diamond cubic Si (Fd-3m), S on Si's site next to Sb on Si's site, charge 0, spin 1/2, about C3v symmetry, nucleus: Si with 4 Si at 2.34 to 2.36 Å, 5.83 Å from the atom with the most spin, mean of 3 alike by PBEsol on HSE06 geometries (remark: the cell is far too small for this state; the isotropic part lacks core polarization) -> isotropic ²⁹Si hyperfine coupling a -20.8 MHz, axial ²⁹Si hyperfine coupling b (A∥ = a + 2b) -0.41 MHz
4H-SiC (P63mc), vanadium (V, which isn't a vacancy) on Si's site next to interstitial F, 4H polytype, charge +1, spin 1/2, on the quasi-cubic site of Si, about C1 symmetry, nucleus: Si with 4 C at 1.82 to 1.97 Å and 1 V at 2.57 Å, 2.57 Å from the atom with the most spin by DD-PBE0 on HSE06 geometries (remark: the isotropic part lacks core polarization) -> isotropic ²⁹Si hyperfine coupling a -18.2 MHz, axial ²⁹Si hyperfine coupling b (A∥ = a + 2b) -0.55 MHz
alpha-quartz silicon dioxide (P3_221, no. 154), C_O-Cu_i associate, charge +2, spin 1/2, about C1 symmetry, nucleus: Si with 3 O at 1.57 to 1.68 Å and 1 C at 1.84 Å, 1.84 Å from the atom with the most spin by DD-PBE0 on HSE06 geometries (remark: may be spin-contaminated; the isotropic part lacks core polarization) -> isotropic ²⁹Si hyperfine coupling a 32.2 MHz, axial ²⁹Si hyperfine coupling b (A∥ = a + 2b) -2.71 MHz